Rb3PmTb2Te6 [C2/m] by r2SCAN+rVV10 → energy separation between the two highest valence bands 0.00 eV